| crystal | symmetry | system | functional | remark | result | lab value |
|---|---|---|---|---|---|---|
| vaterite calcium carbonate (Ama2 model) | - | - | SCAN | doubtful: it includes the strain energy of another functional's geometry | E_form -2.46 eV per atom | CaCO3 (limestone (calcite), R-3c): formation enthalpy -1206.9 kJ/mol (298.15 K) |
| C2CsLuO6 | C2/c | at 5 GPa | PBEsol | - | lowest q = 0 optical phonon frequency ν_opt (minus sign if imaginary) 53.08 cm^-1; average high-frequency dielectric constant 3.160; static refractive index n(0) averaged over directions 1.778 | - |